When CaAl₂O₄ [Cmcm] is calculated with HSE06, the calculated minimum direct band gap is 6.266 eV.
We ran LDA on SnZrCl₆ [R3̄] (under uniaxial strain of -0.8% in the [0001] direction) and found that its calculated minimum direct band gap is 2.365 eV.
When In₂Al₅P₃As₄ [R3m] is calculated with HSE06, the calculated minimum direct band gap is 2.280 eV and the hole conductivity effective mass (directional harmonic mean) is 0.328 m_0.
When CrN₂ [P6̄m2] is calculated with HSE06, the calculated minimum direct band gap is 1.204 eV.
We ran HSE06 on Al₆WO₁₂ [R3̄] and found that its calculated minimum direct band gap is 4.283 eV.
When AlScN₂ [C2/m] is calculated with HSE06, the calculated minimum direct band gap is 2.386 eV.
We ran RS-DDH on Al₃As₂Sb [P3m1] (+2% biaxial strain in (0001), no Poisson relaxation) and found that its calculated minimum direct band gap is 1.096 eV.
When BaMgPF [P4/nmm] is calculated with DD-r2SCANH, the calculated minimum direct band gap is 3.035 eV.